Calculated properties

CsCuCd2Ga6Sn8Te8 in R-3m, #166 was studied in r2SCAN+rVV10, where its formation enthalpy equals -0.23 eV atom⁻¹.
The (001) surface of Ta4Co3Au2 in I4/mmm was studied in r2SCAN, where its surface energy γ equals 1.08 J/m².
Within r2SCAN, Fe8Ga in P-3m1, #164 is found to have a V/N of 11.8 Å³ per atom.
The (132) surface plane of Zr5In12Sn3 in I4/m, #87 was studied in r2SCAN, where its work function equals 4.02 eV.
Bi31ScAs16S32 in Pm, #6 (nonmagnetic calculation) was studied in r2SCAN+rVV10, where its V/N equals 25.6 Å³ per atom.
TiVMoN3 in P2_1/m, #11 was studied in r2SCAN, where its formation enthalpy equals -1.19 eV atom⁻¹.
Pt4Ag3Au5 in P-62m, #189 was studied in PBEsol, where its bulk modulus B equals 193 GPa.
The (0001) surface plane of CuAu4 in R-3m, #166 was studied in r2SCAN, where its work function equals 5.25 eV.